Calculated properties

Formula; Space group; Functional; Remark; Energy of mixing from SnGeSe4 and SnGeS4 in the P2/m structure [meV/atom]
SnGeSe3S; Pm; PET-OMAD-S (machine-learned potential); doubtful: it includes the strain energy of another functional's geometry; 11.55